Computed values

| Formula | Space group | Functional | Remark | E_mix (ref. BaSrZr2O6 and BaSrHf2O6, both Cmmm) [meV/atom] |
|---|---|---|---|---|
| BaSrHfZrO6 | P2/m | DFT-LDA | doubtful: it includes the strain energy of another functional's geometry | 0.510 |